Compound; Case; Method; Remark; Result
3-atom antimony cluster supported on clean CoSi2(111) with Si-Co-Si trilayer termination; lowest-energy geometry found, no chemical reaction with the support; r²SCAN+rVV10; this method missed its lab check; "E_b/n relative to isolated adatoms (positive = attractive) -0.17 eV; detachment energy of one atom to an isolated adatom 0.02 eV; average energy per atom needed to remove all atoms of the cluster from the surface to vacuum as free atoms 3.84 eV"
Fe4/MoS2 monolayer, freestanding, with 1 in 16 top S atoms vacant; lowest-energy geometry found, no chemical reaction with the support; HSE06+D3(BJ)//r²SCAN+rVV10; "the same calculation in r2SCAN+rVV10 missed its lab check; each separated part has a vacancy of its own; rests on an intact structure that is metastable against reacting with the surface"; "E_b/n relative to isolated adatoms (positive = attractive) -0.95 eV; energy cost of dividing into two surface-bound clusters with 2 and 2 atoms -0.04 eV"
2-atom Rh nanocluster on Mo(110) with O occupying threefold hollows in a (2×1) superstructure at 50% of a monolayer; minimum-energy geometry found, adsorbate–surface reaction allowed; r²SCAN+rVV10; "this method missed its lab check; may include a change of the surface itself; it reacts with the surface, and a lower structure may well be missing"; "E_b/n relative to isolated adatoms (positive = attractive) -0.02 eV; formation energy per atom relative to the bulk metal 0.81 eV"
a 2-atom Bi cluster on monolayer MoSe2; lowest form found, unreacted with the surface; HSE06+D3(BJ)//r²SCAN+rVV10; the same calculation in r2SCAN+rVV10 missed its lab check; "E_b/n relative to isolated adatoms (positive = attractive) 1.02 eV; detachment energy of one atom to an isolated adatom 2.04 eV; average energy per atom needed to remove all atoms of the cluster from the surface to vacuum as free atoms 1.61 eV"
Fe ad-cluster of 3 atoms on Co(0001); lowest-energy geometry found, no chemical reaction with the support; r²SCAN+rVV10; this method missed its lab check; "E_b/n relative to isolated adatoms (positive = attractive) 0.21 eV; detachment energy of one atom to an isolated adatom 0.49 eV; formation energy per atom relative to the bulk metal 0.59 eV; average energy per atom needed to remove all atoms of the cluster from the surface to vacuum as free atoms 4.30 eV"
cluster of 2 Co atoms on the clean rutile TiO2(110) surface; lowest-energy geometry found, no chemical reaction with the support; HSE06+D3(BJ)//r²SCAN+rVV10; "the same calculation in r2SCAN+rVV10 missed its lab check; an atom lies within the surface; the lowest form lies wholly beneath the top layer; another search's cluster is lower in this method; the program warned about an electronic state; depends on the slab's thickness"; "E_b/n relative to isolated adatoms (positive = attractive) 0.02 eV; detachment energy of one atom to an isolated adatom 0.04 eV"
a 6-atom Sb cluster on bare TiC(100); lowest form found, unreacted with the surface; r²SCAN+rVV10; "this method missed its lab check; a larger cell may hold a lower, longer shape"; "E_b/n relative to isolated adatoms (positive = attractive) 0.52 eV; detachment energy of one atom to an isolated adatom 0.43 eV; average energy per atom needed to remove all atoms of the cluster from the surface to vacuum as free atoms 3.23 eV; energy cost of dividing into two surface-bound clusters with 4 and 2 atoms -0.33 eV; energy cost of dividing into two surface-bound clusters with 3 and 3 atoms -0.08 eV"
supported cluster of 3 zinc atoms on bare β-Si3N4(0001); lowest-energy geometry found, no chemical reaction with the support; rev-vdW-DF2; "the same calculation in r2SCAN+rVV10 missed its lab check; the intact adatom is only metastable; the surface is metastable, as it has a lower form"; "E_b/n relative to isolated adatoms (positive = attractive) 0.38 eV; detachment energy of one atom to an isolated adatom 1.53 eV"
4-atom Cu cluster on the clean buckled-dimer Si(100)-p(2×2) surface; lowest-energy geometry found, no chemical reaction with the support; HSE06+D3(BJ)//r²SCAN+rVV10; "the same calculation in r2SCAN+rVV10 missed its lab check; may include a change of the surface itself; an atom lies within the surface; includes the cost of raising sunken adatoms to the surface; the intact adatom is only metastable"; E_b/n relative to isolated adatoms (positive = attractive) 0.36 eV
a 6-atom Re cluster on bare MgO(100); lowest form found, unreacted with the surface; DFT (PBEsol); the same calculation in r2SCAN+rVV10 missed its lab check; "E_b/n relative to isolated adatoms (positive = attractive) 4.39 eV; detachment energy of one atom to an isolated adatom 6.94 eV; formation energy per atom relative to the bulk metal 3.16 eV; average energy per atom needed to remove all atoms of the cluster from the surface to vacuum as free atoms 5.63 eV; energy cost of dividing into two surface-bound clusters with 4 and 2 atoms 7.64 eV; energy cost of dividing into two surface-bound clusters with 3 and 3 atoms 9.05 eV"
supported Co_5 cluster on a single layer of MoTe2; lowest-energy geometry found, no chemical reaction with the support; r²SCAN+rVV10; "this method missed its lab check; an atom lies within the surface; includes the cost of raising sunken adatoms to the surface; rests on an intact structure that is metastable against reacting with the surface"; E_b/n relative to isolated adatoms (positive = attractive) -0.54 eV
a 4-atom Zn cluster on Ir(111); lowest form found, unreacted with the surface; DFT (PBEsol); "the same calculation in r2SCAN+rVV10 missed its lab check; a larger cell may hold a lower, longer shape"; "E_b/n relative to isolated adatoms (positive = attractive) 0.10 eV; detachment energy of one atom to an isolated adatom 0.07 eV; formation energy per atom relative to the bulk metal -0.45 eV; average energy per atom needed to remove all atoms of the cluster from the surface to vacuum as free atoms 2.04 eV; energy cost of dividing into two surface-bound clusters with 2 and 2 atoms 0.36 eV"
Ag_5 cluster on a 1T-SnS2 monolayer; lowest-energy geometry found, no chemical reaction with the support; DFT (PBEsol); the same calculation in r2SCAN+rVV10 missed its lab check; "E_b/n relative to isolated adatoms (positive = attractive) 0.19 eV; detachment energy of one atom to an isolated adatom 0.22 eV; formation energy per atom relative to the bulk metal 0.96 eV; average energy per atom needed to remove all atoms of the cluster from the surface to vacuum as free atoms 2.13 eV; energy cost of dividing into two surface-bound clusters with 3 and 2 atoms 1.11 eV"
Mn ad-cluster of 3 atoms on Cu(100); lowest-energy geometry found, no chemical reaction with the support; DFT (PBEsol); the same calculation in r2SCAN+rVV10 missed its lab check; "E_b/n relative to isolated adatoms (positive = attractive) 0.32 eV; detachment energy of one atom to an isolated adatom 0.52 eV; average energy per atom needed to remove all atoms of the cluster from the surface to vacuum as free atoms 3.36 eV"
Ni_2 cluster on the clean InP(110) surface; minimum-energy geometry found, adsorbate–surface reaction allowed; HSE06+D3(BJ)//r²SCAN+rVV10; "the same calculation in r2SCAN+rVV10 missed its lab check; an atom lies within the surface; includes the cost of raising sunken adatoms to the surface; it reacts with the surface, and a lower structure may well be missing"; E_b/n relative to isolated adatoms (positive = attractive) 0.30 eV
Mg_2 cluster on the clean GaAs(110) surface; lowest-energy geometry found, no chemical reaction with the support; HSE06+D3(BJ)//r²SCAN+rVV10; the same calculation in r2SCAN+rVV10 missed its lab check; "E_b/n relative to isolated adatoms (positive = attractive) -0.14 eV; detachment energy of one atom to an isolated adatom -0.28 eV; average energy per atom needed to remove all atoms of the cluster from the surface to vacuum as free atoms 1.46 eV"